{"formula": "BaMnAs", "sg": "P4/nmm", "case": "on the lattice of BaMnP", "xc": "DFT (PBEsol)", "density of states within about 0.2 eV of the Fermi level [states/eV per atom]": 0.631, "spin polarisation near the Fermi level [%]": -22.29, "largest spin moment on one atom [μB]": 1.894, "magnetocrystalline anisotropy per volume (positive for an easy axis) [MJ/m³]": 0.865, "orbital moment of the most magnetic element [μB]": 0.024}
{"formula": "Ba2AgSbO6", "sg": "I4/m", "xc": "AM05", "theoretical smallest direct gap [eV]": 1.000}
{"formula": "Ga2BiSbO8", "sg": "Immm", "case": "on the lattice of In2BiSbO8", "xc": "DFT (PBEsol)", "bulk modulus [GPa]": 74}
{"formula": "Sn4Ta4TeSe3", "sg": "I4mm", "xc": "rev-vdW-DF2", "density of states within about 0.4 eV of the Fermi level [states/eV per atom]": 0.419}
{"formula": "C4H5BrAtN3", "sg": "P-1", "xc": "r2SCAN+D3(BJ)", "remark": "doubtful", "mean electron mass [m_e]": 4.80}
{"formula": "BaLaMn2S5", "sg": "P4/mmm", "case": "at 2 GPa", "xc": "PBEsol+SOC", "density of states within about 0.2 eV of the Fermi level [states/eV per atom]": 0.409, "largest spin moment on one atom [μB]": 3.539, "largest orbital moment on one atom, in size [μB]": 0.007}
{"formula": "Ba2Cu2PSbF2", "sg": "P4mm", "xc": "DFT (r2SCAN)", "density of states within about 0.2 eV of the Fermi level [states/eV per atom]": 0.336}
{"formula": "Nb2CoAl3", "sg": "Cmmm", "xc": "PBEsol+SOC", "net moment [μB/atom]": 0.10}
{"formula": "Na6AsPS8", "sg": "Pm", "case": "+2% uniaxial strain along [001], other dimensions held", "xc": "DFT (r2SCAN)", "remark": "doubtful", "mean electron mass [m_e]": 2.06}
{"formula": "PbZnTe2", "sg": "R3m", "case": "+1% biaxial strain in the (0001) plane", "xc": "SG4", "hole mass (harmonic mean over directions) [m_e]": 0.413}
{"formula": "MoWO6", "sg": "P4mm", "xc": "HSE06@PBE", "theoretical smallest direct gap [eV]": 1.804}
{"formula": "La4Zn4Al3In", "sg": "Pm", "case": "-2.25% uniaxial strain along [100], other dimensions held", "xc": "DFT (r2SCAN)", "density of states within about 0.4 eV of the Fermi level [states/eV per atom]": 0.514, "energy relative to the unstrained cell [meV/atom]": 4.135, "uniaxial stress, positive in tension [GPa]": -2.607}